Simulation summary

r2SCAN+U run on BaSr2Cu3O6 in P6/mmm (remark: the magnetic order is undecided) finished: magnetic moment = 0.00 μB/atom
HSE06+D3 run on ZnGa(CN2)N in P-421m finished: magnetic moment = 0.00 μB/atom
r2SCAN+U run on ZnNiGeO4 in P4_122 finished: magnetic moment = 0.00 μB/atom
HSE06 hybrid DFT run on iron trifluoride (FeF3) in Pmma finished: magnetic moment = 0.00 μB/atom
r2SCAN meta-GGA run on Nb3V2O8 in P-1 (remark: the magnetic order is undecided) finished: magnetic moment = 0.08 μB/atom
r2SCAN+U run on orthorhombic CsFeO2 finished: magnetic moment = 0.00 μB/atom
r2SCAN+rVV10 run on Zn3ZrS5 in P3m1 finished: magnetic moment = 0.00 μB/atom
r2SCAN meta-GGA run on Ta3N4 in P4/mmm finished: magnetic moment = 0.00 μB/atom
r2SCANh run on Cs2MnInCrAsF6 in P21 finished: magnetic moment = 0.00 μB/atom
r2SCAN meta-GGA run on CaMg2Be6Al3N9 in P6_3 finished: magnetic moment = 0.00 μB/atom
r2SCAN+rVV10 run on BiPd2ZrS6 in P-1 finished: magnetic moment = 0.00 μB/atom
r2SCAN meta-GGA run on scandium orthoborate (ScBO3) in P2_1 finished: magnetic moment = 0.00 μB/atom
r2SCAN+rVV10 run on AgAu(OH)2 in Pca21 finished: magnetic moment = 0.00 μB/atom
HSE06 hybrid DFT run on Sr2RuO5 in C2/c finished: magnetic moment = 0.00 μB/atom
r2SCAN+rVV10 run on SeO in P3121 finished: magnetic moment = 0.00 μB/atom
r2SCAN meta-GGA run on ThOsSiO in P4/nmm finished: magnetic moment = 0.00 μB/atom
r2SCAN meta-GGA run on Hg2ZnO2 in C2 finished: magnetic moment = 0.00 μB/atom
r2SCAN meta-GGA run on HfMnNiZn2Ge4 in P3m1 finished: magnetic moment = 0.01 μB/atom
r2SCAN+rVV10 run on TiSn2As4 in P-3m1 finished: magnetic moment = 0.00 μB/atom
r2SCAN+rVV10 run on HfHO in P-4m2 finished: magnetic moment = 0.00 μB/atom
r2SCAN meta-GGA run on Sc3AlN4 in Pmn2_1 finished: magnetic moment = 0.00 μB/atom
r2SCAN meta-GGA run on AGS (AgGaS2) in P6_3/mmc finished: magnetic moment = 0.00 μB/atom
r2SCAN+rVV10 run on NiWS4 in Ibam finished: magnetic moment = 0.00 μB/atom
r2SCAN meta-GGA run on Li3NbO3 in P63/mmc finished: magnetic moment = 0.00 μB/atom
r2SCAN+rVV10 run on LuMgTiH7 in P-1 finished: magnetic moment = 0.02 μB/atom
r2SCAN meta-GGA run on RbCr3O8 in P-3 (remark: the magnetic order is undecided) finished: magnetic moment = 0.25 μB/atom
r2SCAN meta-GGA run on Al2O3 in Pbcn finished: magnetic moment = 0.00 μB/atom
r2SCAN meta-GGA run on BaCo2SnN2 in P-1 (remark: the magnetic order is undecided) finished: magnetic moment = 0.53 μB/atom
r2SCAN meta-GGA run on BaMnTaN3 in P2_1/c finished: magnetic moment = 0.00 μB/atom
r2SCAN meta-GGA run on SrLa4Ge2BiO in I4/mcm finished: magnetic moment = 0.00 μB/atom
r2SCAN meta-GGA run on ZrMo2O5 in P-1 finished: magnetic moment = 0.00 μB/atom
r2SCAN+U run on Lu2NiO4 in Cmc2_1 (remark: the magnetic order is undecided) finished: magnetic moment = 0.29 μB/atom